First-principles data

crystal & space group & functional & result \\
\hline
Cd$_{2}$BiAsS$_{6}$ & P312 & GGA-PBE & density 4.526 g/cm³; ⟨d$_{NN}$⟩ 2.523 Å \\
BiInO$_{2}$Te & I4mm & LDA & formation energy per atom -1.2 eV/atom \\